Computed values

MgTiRhAl [F-43m, No. 216] by PBEsol+DMFT => theoretical band-gap energy 0.64 eV
Cd3FeCu2O6 [C2/m, No. 12] by PBEsol => theoretical band-gap energy 0.00 eV
MoZn [P21/m, No. 11] by AM05 => V/N 14.4 Å³/atom
pyrite-type MgSe2 [Pa-3] by PET-OMAD-S (machine-learned potential) => modulus of rigidity (Hill average) 27.39 GPa, Young's modulus (Voigt–Reuss–Hill average) 69.68 GPa, elastic tensor component C11 91.13 GPa, elastic tensor component C12 30.78 GPa, elastic tensor component C44 25.68 GPa, maximum phonon frequency at Γ (simulation cell) 264.2 1/cm
Cd2V2O7 [C2/m] by PET-OMAD-S (machine-learned potential) => modulus of rigidity (Hill average) 26.33 GPa, Young's modulus (Voigt–Reuss–Hill average) 72.07 GPa, ν_H 0.368, polycrystalline P-wave velocity 5.167 km s⁻¹, shear sound speed (polycrystalline) 2.358 km s⁻¹, Debye temperature from elastic constants 328.4 K
VW2CN2 [C2] by PBEsol => V/N 9.6 Å³/atom
K2LaBiSe4 [P2/m, No. 10] by vdW-DF3-opt1 => E_f -1.34 eV per atom
Y2PdPtAu2Ag2 [C222, No. 21] by HISS => density of states within about 0.4 eV of the Fermi energy 0.320 states/eV per atom, maximum phonon frequency at Γ (simulation cell) 201.3 1/cm
WTe3Se8 [R-3m, No. 166] by rVV10 => lowest optical phonon frequency at Γ (imaginary shown as negative) 44.55 1/cm
KNa2PO3S [Cm] by PBEsol => V/N 16.4 Å³/atom
Hg4Se3Te [R3m], -1.2% biaxial strain in the (11-20) plane by HSE06 => energy relative to the unstrained structure 2.095 meV per atom, mean biaxial stress (tension positive) -0.930 GPa
CdHg2Zn3Se6 [P3m1, No. 156] by Stillinger-Weber (force field) => lowest optical phonon frequency at Γ (imaginary shown as negative) 27.69 1/cm
Co2P2O7 [C2/m, No. 12] by PBEsol+DMFT => maximum dynamically screened moment of a d shell in the paramagnetic state 2.915 Bohr magnetons, largest equal-time local magnetic moment of any d shell 2.930 Bohr magnetons
BaPdBiO6 [P312] by r²SCAN+rVV10 => V/N 16.1 Å³/atom
NbWAu8 [Cmmm, No. 65] by vdW-DF-cx => density of states within about 0.2 eV of the Fermi energy 0.463 states/eV per atom
HfS2 [Fd-3m, No. 227] by LDA => V/N 21.4 Å³/atom